Computed values

the tetragonal VHfGe(110) surface (space group I4/mmm) was studied in DFT-r2SCAN, where its surface energy equals 2.09 J/m2.

Within r2SCAN+rVV10, tetragonal InAsS4 (space group I-4) is found to have an energy of the cheapest swap of two unlike atoms of 1.91 eV.

Fe7Pt (space group Im-3m) was studied in DFT-r2SCAN, where its shear modulus equals 83 GPa and its Young's modulus equals 218 GPa.

Co on Te's site in V2Te2O9 (space group Fdd2) was studied in r2SCAN, against HSE06's band edges, where its defect's donor level, below the conduction-band bottom equals 2.12 eV, its defect's acceptor level, above the valence-band top equals 1.53 eV and its defect's deepest level, from the nearer band edge equals 1.53 eV.

tetragonal Os3CoTi8 (space group P4/mmm) was studied in DFT-r2SCAN, where its density equals 9.26 g/cm³, its energy above competing phases equals 52 meV/atom, its cohesive energy equals 6.00 eV/atom and its states at Fermi level equals 0.95 per eV per atom.

Within r2SCAN+D4, monoclinic PtNb2S7 (space group C2/m) is found to have an elongation of the equilibrium shape of 1.53, a flatness of the equilibrium shape of 2.87, a share of the equilibrium shape on its main form of face of 60 %, a mean surface energy of the equilibrium shape of 0.31 J/m² and a formation energy of a 5 nm particle of -0.784 eV per atom.

Within DFT-HSE06, monoclinic Al16SbAs15S48 (space group Cm) is found to have a calculated band gap with spin-orbit coupling of 1.86 eV.

Fe7Ga(PO4)8 (space group P1) was studied in r2SCAN+U, where its bulk modulus equals 8 GPa.

the hexagonal CoMnGe(10-12) surface (space group P6_3mc) was studied in DFT-r2SCAN, where its surface energy equals 1.29 J/m2.

Within r2SCAN+rVV10, orthorhombic Rh2Sr3Sb3 (space group Cmcm) (remark: another defect is cheaper) is found to have an energy of the cheapest swap of two unlike atoms of 2.28 eV.

monoclinic Hf12Ca7BaO32 (space group Cm) was studied in DFT-HSE06, where its calculated band gap with spin-orbit coupling equals 5.82 eV.

Within r2SCAN+rVV10, InAl2P3 (space group Cc) is found to have a shear modulus of 45 GPa and a Young's modulus of 114 GPa.

the hexagonal BaSi3O4(10-12) surface (space group P-62c) was studied in DFT-r2SCAN (remark: perhaps lowered by a distortion), where its surface energy equals 0.10 J/m2.

monoclinic Zn2Sr2As3 (space group C2/m) was studied in r2SCAN+rVV10, where its magnetic moment equals 0.00 μB/atom.

Within r2SCAN+rVV10, tetragonal Ru5W3B2 (space group P4/mbm) is found to have a density of 14.07 g/cm³, an energy above competing phases of 87 meV/atom, a cohesive energy of 7.23 eV/atom and a states at Fermi level of 0.79 per eV per atom.

orthorhombic ScHgCsTe3 (space group Cmcm) was studied in r2SCAN+rVV10, where its shear modulus equals 16 GPa and its Young's modulus equals 39 GPa.

Within derived from a search for surface states (r2SCAN), monoclinic RuAsTe (space group P2_1/c) is found to have a share of the crystal's semilocal gap that the face keeps of 33 %.

Within r2SCAN+D4, triclinic AuSeO3 (space group P-1) is found to have a density of 6.91 g/cm³ and an energy above competing phases of 27 meV/atom.

Within r2SCAN+rVV10, monoclinic Sn2Zn2Sb3P (space group C2) is found to have a density of 5.54 g/cm³, an energy above competing phases of 21 meV/atom and a cohesive energy of 2.89 eV/atom.

A vacant Ba site in orthorhombic BaGe2O5 (space group Cmce) was studied in r2SCAN, against HSE06's band edges, where its defect's deepest level, from the nearer band edge equals 1.44 eV.

A neutral Mo vacancy in β-MgMoO4 (space group C2/m) (Mo-rich) was studied in DFT-r2SCAN, where its formation energy equals 11.77 eV.

Within r2SCAN+U, monoclinic ZnCu16Sr7O24 (space group Cm) is found to have a formation energy of -1.49 eV/atom.

Interstitial Be in CuHg2AlS4 (space group I-4) was studied in the study of a defect (r2SCAN, against HSE06's band edges), where its defect's formation energy in mid-gap, under the growth that favours it equals 1.57 eV and its interstitial's formation energy in mid-gap, from its element equals -0.39 eV.

Within the study of doping limits (r2SCAN, against HSE06's band edges), Ag2ZnSnS4 (space group I-42m) is found to have a n-type doping limit below the conduction-band bottom of 0.22 eV, a p-type doping limit above the valence-band top of 0.06 eV and a higher doping limit of 0.22 eV.